Computed values

4H-SiC, N–Be complex (NC–BeSi), 4H polytype, charge -1, on the Si site with 4 C at 1.89 to 1.90 Å and the C site with 4 Si at 1.88 to 1.90 Å, atom: Be with 3 C at 1.85 to 1.86 Å and 1 N at 2.09 Å, part of the defect by HSE06 ΔSCF on r2SCAN geometries (remark: such values missed their lab check, which had only other elements) → core-level Be 1s binding-energy shift (relative to Be on Si's site at charge -2) 1.10 eV
C (Fd$\bar{3}$m), Ge–Be complex (GeC–BeC), charge 0, atom: Be with 6 C at 1.62 to 1.97 Å and 1 Ge at 1.98 Å, part of the defect by PBEsol ΔSCF on r2SCAN geometries (remark: such values missed their lab check, which had only other elements; one k-point can split like atoms by about 0.3 eV) → core-level Be 1s binding-energy shift (relative to Be on C's site at charge -2) 6.10 eV
BN (F$\bar{4}$3m), H–Be complex ($\mathrm{H_{i}}$–$\mathrm{Be_{B}}$), charge 0, atom: Be with 1 H at 1.40 Å and 3 N at 1.56 to 1.63 Å, part of the defect by PBEsol ΔSCF on r2SCAN geometries (remark: such values missed their lab check, which had only other elements) → core-level Be 1s binding-energy shift (relative to Be on B's site at charge -1) 2.00 eV
wurtzite BeO, F–B complex (FO–BBe), charge -2, atom: Be with 2 O at 1.65 to 1.67 Å, 1 F at 1.73 Å and 1 B at 1.90 Å, 1.7 Å from the defect by HSE06 ΔSCF on r2SCAN geometries (remark: such values missed their lab check, which had only other elements) → core-level Be 1s binding-energy shift (relative to the perfect crystal) -1.95 eV